HfF4 (amorphous), reaction HfI* + F* + SiI4(g) → HfI2* + SiFI3(g) at a top Hf atom (originally bonded to 6 F), 1.39 nm² supercell; RPBE//r²SCAN+rVV10 (remark: not checked against measurements; one site of one small amorphous model); reaction energy of the ligand's uptake 0.29 eV
zinc blende indium phosphide (No. 216), Ge-for-P substitution (GeP), net charge -1 per defect, number density 1 x 10^20/cm^3, scattering by free charge carriers excluded; HSE06 (partly with r²SCAN force constants) + T-matrix and Boltzmann transport (remark: the same calculation in r2SCAN missed its lab check on dopants that give free carriers); lattice thermal conductivity at 300 K (with only the defect's mass change) 55.2 W/(m K)
layered hexagonal (held flat) Al0.75Sc0.25N with Hf on 12.5% of the cation sites and compensating vacancies on 4.17% of the cation sites, stress-free, one quasi-random Al28Sc12Hf6N48 cell; r²SCAN+rVV10 (remark: not checked against measurements); energy relative to the wurtzite phase 61.1 meV per formula unit
wurtzite GaN with Lu on 4.17% of the cation sites, stress-free, one quasi-random Ga46Lu2N48 cell, uniform polarization reversal through the layered hexagonal structure; DFT (LDA) (remark: not checked against measurements); switching barrier 448.7 meV per formula unit; energy of the reversed state relative to the start, with the dopants left in place 0.0 meV per formula unit; spontaneous polarization (half the charge switched along c) 134.2 μC/cm²
amorphous InGaZnO4 generated with a cooling rate of 3 K/ps, O atom (of a hydroxyl; neighbours Zn at 2.02 Å (which has 4 O), In at 2.15 Å (6 O), In at 2.46 Å (6 O); H at 0.969 Å; 0.97 Å from the defect) at interstitial H (charge +1; as a hydroxyl; nearest metals Zn at 2.4 Å, In at 2.6 Å, In at 2.7 Å, In at 2.8 Å and In at 2.8 Å); DFT-r2SCAN (remark: not checked against measurements; a learned potential made the glass; without the cell's charged background, about 0.2 eV higher per unit of positive charge; with the core hole its sign may differ); initial-state O 1s binding-energy shift (relative to its element's mean in the defect-free film) 1.08 eV; initial-state O 1s binding-energy shift (relative to the same atom without the defect) 1.24 eV
ruthenium (Ru) (No. 194), Ge solute atom at an Ru lattice site near the I1 SF on (0001); PBEsol on r²SCAN geometries (remark: not checked against measurements; the reference site may not be converged); segregation energy (on the site nearest the fault plane, negative if bound) -0.313 eV
freestanding buckled arsenene monolayer with one adsorbed O atom; rev-vdW-DF2 (remark: depends on the cell's size; not checked against measurements); formation energy when neutral (from O2 gas) -1.30 eV
Cu (111), bare, reaction Et2S2 → C2H5S* + C2H5S* (Et2S2 = diethyl disulfide), lateral cell area 0.88 nm², under 10 Pa of gas; transition-state theory on r²SCAN+rVV10 (remark: this method missed its lab check on sticking probabilities; crowded by its periodic images); Arrhenius activation energy of the reaction from the adsorbed state (250 °C) 0.11 eV; log10 of the prefactor of the reaction from the adsorbed state in s⁻¹ (250 °C) 13.1; log10 of the rate constant of the reaction from the adsorbed state in s⁻¹ (250 °C) 12.0; log10 of the reverse rate constant in s⁻¹ (250 °C) -3.0; log10 of the reaction probability per collision (250 °C) 0.0
Al2Ti (Cmmm), with the a axis shorter than b; r²SCAN + defect scattering theory (remark: not checked against measurements; it's magnetic in only some functionals); residual resistivity per at.% of excess Ti (dilute limit, with Ti on Al's site as the compensating defect, at the 2b Al site) 23.4 μΩ cm
pair of neutral Au and Pb atoms in vacuum, lead projectile, gold target at rest, energies in the laboratory system, classical scattering by the repulsive branch of the lowest state identified; scalar-relativistic r²SCAN (remark: not checked against measurements); nuclear stopping cross section (at 205 eV) 636 eV Å²; nuclear stopping cross section (at 616 eV) 1280 eV Å²; nuclear stopping cross section (at 2052 eV) 2510 eV Å²; nuclear stopping cross section (at 6156 eV) 4340 eV Å²
α-cristobalite SiO2(101) surface with 4.9 single silanol groups per nm², surface O atom (bonded to Si, and to Hf of the adsorbate; 0.3 Å below the adsorbate-free surface's top heavy atom) beside reacted Hf(OiPr)4 (turned into C12H29HfO4 (with H from the slab, on O)), areal coverage of 0.61 per square nanometer; r²SCAN on r²SCAN+rVV10 geometries (remark: other products may be lower); Bader charge of O (ground state) -1.51 e; Bader charge of O (with the core hole, counting its charge) -0.85 e
diamond cubic silicon, As-C pair (As_Si–C_i), total magnetic moment 1 μB for q = 0 and 0 μB for q = -1; HISS (remark: it has rearranged away from the named sites; this method missed its lab check); transition level above valence band (0/-1) 1.09 eV; transition level below conduction band (0/-1) 0.33 eV
heavily antimony-doped germanium (Fd-3m, 3.12% of sites substituted, 1.4×10²¹ cm⁻³), periodic neutral impurities, r2SCAN lattice of the undoped host, spin-orbit coupling neglected, conduction band minimum taken at the L point; TASK on r²SCAN geometries (remark: not checked against measurements); band velocity relative to the undoped band's (corrected for the array's band folding, at the Fermi surface) 1; spectral weight kept by the unfolded band (at the Fermi surface) 97 %; share of the band on Sb (at the Fermi surface) 7.2 %; share of the band on the replaced atom before doping (at the Fermi surface) 3.1 %
amorphous In-Zn oxide (In:Zn = 1:1), In atom (bonded to 5 O; 3.25 Å from the defect) at interstitial H (charge -1; as a hydroxyl; nearest metals Zn at 2.4 Å, Zn at 2.6 Å, Zn at 2.7 Å, Zn at 2.7 Å and Zn at 2.9 Å); DFT-r2SCAN (remark: not checked against measurements; a learned potential made the glass; it may ionize in a larger cell; metals trap two of the electrons, and in HSE06 such forms are almost never as stable as charge +1; includes a lasting rearrangement of the glass; without the cell's charged background, about 0.2 eV higher per unit of positive charge; with the core hole its sign may differ); initial-state In 1s binding-energy shift (relative to its element's mean in the defect-free film) 0.01 eV; initial-state In 1s binding-energy shift (relative to the same atom without the defect) 0.26 eV
alpha-GeTe (R3m), Cl on Te's site; HSE06 + a hydrogenic model with r²SCAN's band mass (remark: spin-orbit coupling matters here, and is left out; this method missed its lab check); transition level above valence band (+1/0) 0.73 eV; transition level below conduction band (+1/0) 0.00 eV
CrB-type HfAl, after r2SCAN structural relaxation, unit cell with a < c < b; DFT-r2SCAN; mean Fermi velocity 5.99 ×10⁵ m/s
wurtzite zinc oxide, N-vacancy pair (NO–VO), Q = 0, S = 1/2, point group ~Cs; PBEsol on HSE06 geometries (remark: this charge is never the stable one); net spin on all the N atoms 0.07 electrons; net spin on all the O atoms 0.38 electrons; net spin on all the Zn atoms 0.55 electrons
polar orthorhombic (Pca21) Hf0.5Zr0.5O2 with Sc on 12.5% of the cation sites and Nb on 12.5% of the cation sites, stress-free, one quasi-random Hf12Zr12Sc4Nb4O64 cell, single domain, axis 1 the long one and 3 along the polarization as counted from fluorite; DFT (LDA) (remark: not checked against measurements); piezoelectric constant d33 -2.7 pm/V; piezoelectric constant d31 -2.2 pm/V; piezoelectric constant d32 -2.4 pm/V; piezoelectric constant d15 -2.8 pm/V; piezoelectric constant d24 8.6 pm/V; piezoelectric constant d33,f of a clamped film (along c) -4.27 pm/V
Si3N4 in the amorphous state, reaction Si-N + NH3 → Si-NH2 + H-N of one molecule with one Si-N bond, representative scissile bond of 1.74 Å, attacked Si center 4-fold coordinated by N, departing N 3-fold by Si, angled 109° and 130° from that bond; PBE0-D3(BJ) on r²SCAN+rVV10 geometries (remark: a learned potential made the glass; the attacked bond doesn't fully break); computed gap of the cell at Γ (in the product) 4.94 eV
H added to a threefold-coordinated Si atom (bonded to three C) near the interface of SiO2 with the polar surfaces of 4H-SiC (model 3), 0.7 Å deep in 4H-SiC, interface 1, Si-face (0001) 4H-SiC/SiO2; DFT-HSE06 (remark: one site in one model; shallow levels aren't counted; a lower structure may be missing); stable charge across the gap of 4H-SiC 0.00 e
amorphous In-Ga-Zn-O (In:Ga:Zn = 1:1:4), O atom (neighbours Zn at 1.91 Å (which has 4 O), Zn at 1.93 Å (4 O), Zn at 2.02 Å (3 O), Zn at 2.14 Å (3 O); 2.83 Å from the defect) at an O vacancy (charge 0; the missing O was bonded to 4 Zn; nearest metals Zn at 1.7 Å, Zn at 1.9 Å, Zn at 1.9 Å, Zn at 3.0 Å and In at 3.4 Å); DFT-r2SCAN (remark: not checked against measurements; a learned potential made the glass; with the core hole its sign may differ); initial-state O 1s binding-energy shift (relative to its element's mean in the defect-free film) -0.25 eV; initial-state O 1s binding-energy shift (relative to the same atom without the defect) -0.24 eV
gas-phase negative ion formation via e⁻ + CoCl2(C2H4) → CoCl(C2H4)⁻ + Cl; PBE0-D3(BJ)//ωB97X-D3(BJ) (remark: not checked against measurements); thermochemical threshold energy at 0 K 2.18 eV
dissociation of adsorbed cyclo[CH(O)CH2CH2CHCHCH2CH2CH] into cyclo[CCH2CH2CH(O)CHCH2CH2CH]* and H* on Rh(111); RPBE//rev-vdW-DF2; activation barrier from the adsorbed reactant 0.46 eV
CH⁺ + NH + 2e⁻ fragmentation channel of gas-phase HCNH under electron impact, parent molecule: iminomethyl radical; CCSD(T)//ωB97X-D3(BJ) (remark: not checked against measurements); thermochemical threshold energy at 0 K 17.48 eV
Hf0.5Zr0.5O2 (Pca2₁) doped with Ti at 6.25% of the cation sublattice, one Hf15Zr15Ti2O64 quasi-random supercell as a single-domain (001) film, equibiaxial strain of +2%, Voigt axes set with 1 on the long axis and 3 on the polarization vector counted from the fluorite structure; DFT (LDA) (remark: not checked against measurements); piezoelectric constant d33,f of a clamped film (along its normal) -7.30 pm/V
sapphire (alumina), Ga-O pair (Ga_Al–O_i), charge -2, atom: Al with 7 O at 1.83 to 2.36 Å, 1.9 Å from the defect; HSE06 ΔSCF on r²SCAN geometries (remark: such values missed their lab check, which had only other elements); core-level Al 2p binding-energy shift (relative to the perfect crystal) -0.56 eV
the reaction SiClI* → SiCl* + I* on Si-terminated IrSi(011) (axes b < a < c); rev-vdW-DF2 (remark: not checked against measurements); reaction energy (each species adsorbed separately) 0.08 eV
titanium trialuminide (TiAl3) (No. 139), interstitial F diffusion, rate-limiting transition state for 3D diffusion, F with 1 Al and 2 Ti neighbors; DFT-r2SCAN; Bader charge of F -1.01 e; Bader volume of F 9.7 Å³
interstitial F in a stack of amorphous SiO2 between Mo(110) electrodes with 1.8 more O per nm², 2.8 Å inside the electrode from interface 1, 8.9×10¹³ per cm²; DFT-PBEsol (remark: one site in one model; includes a wider rearrangement of the stack; only its sign was checked against measurements); shift of the electron barrier (positive if the effective work function rises) -0.07 eV
Si–H bond scission by F⁻(aq) in the silicon model cluster SiH2(SiH3)–H, plus 3 explicit H2O, etchant conc. 1 M, proceeding associatively; ωB97M-V/SMD//B3LYP-D4 (remark: this method missed its lab check); Gibbs energy barrier at 25 °C (largest rise from the reactants or any minimum reached first) 114.1 kJ/mol; log10 of the Eyring rate per bond in s⁻¹ (25 °C, 1 mol/L of etchant) -7.2; log10 of the second-order Eyring rate constant per bond in L mol⁻¹ s⁻¹ (25 °C, dilute limit) -7.2
electron-induced heterolysis of gas-phase Ir(NO) into the Ir anion and the NO cation; CCSD(T)//ωB97X-D3(BJ) (remark: not checked against measurements; some of this molecule's thresholds have a large triples correction; includes a large, rough spin-orbit shift); thermochemical threshold energy at 0 K 10.47 eV
gas-phase dissociative ionization e⁻ + SnH(vinyl) → Sn(vinyl)⁺ + H + 2 e⁻; PBE0-D3(BJ)//ωB97X-D3(BJ) (remark: not checked against measurements); thermochemical threshold energy at 0 K 9.26 eV